- LaScTaNbO₈ (Cm, No. 8): SevenNet-l3i5 (machine-learned potential) (remark: doubtful: the cell and its end members may not have kept one structure) energy of mixing from LaScTa2O8 and LaScNb2O8 in the Cm structure 1.190 meV/atom